DFT results

SrCa₃Ag₆Al₂ (R3m, rhombohedral)
functional: PBEsol
bulk modulus: 63 GPa

Cs₂LaBiTe₄ (P2/m, monoclinic)
functional: r2SCAN
remark: without LO-TO splitting
highest zone-center phonon: 137 cm-1